Calculated properties

According to HSE06 hybrid DFT, a neutral Hf-on-Ga antisite (next to 8 Ga and 4 Hf) in HfMoGa6 (P4/mmm) (32-atom cell) has a density of states within about 0.4 eV of the Fermi level of 0.267 states/eV per atom.
At the DFT (PBEsol) level, a neutral antimony monovacancy (V_Sb) in Ag₂BiK₄Sb (Amm2) (32-site supercell, all Δμ = 0 relative to the elemental phases) (remark: doubtful) shows a formation energy of 2.62 eV.
According to DFT (PBEsol), a neutral palladium monovacancy (v_Pd) (next to 8 Pd and 4 Sb) in vanadium palladium antimonide (VPd₆Sb) (P4/mmm) (32-atom supercell) has a density of states within about 0.4 eV of the Fermi level of 0.834 states/eV per atom, a spin polarisation near the Fermi level of 40.34 %, a net spin moment of the cell of 5.479 μB and a largest spin moment on one atom of 1.265 μB.
According to SevenNet-l3i5 (machine-learned potential), intermetallic MgYCoCu₃ (R3m) has a volume of 15.3 Å³/atom.